DFT results

When MgTiCu2Ga2 (P-3m1, #164) is calculated with LDA+SOC, the calculated band gap is 0.00 eV. We ran r²SCAN on ZnIn2TiO6 (R3, #146) (uniaxial strain ε = -4.5% along [0001]) and found that its mean transverse strain is 0.900 %. We ran r²SCAN on BaAg2NbS4 (I222, #23) (remark: without LO-TO splitting) and found that its top optical phonon is 387 cm⁻¹. When Al2B (P-3m1, #164) is calculated with HISS, the calculated band gap is 0.00 eV.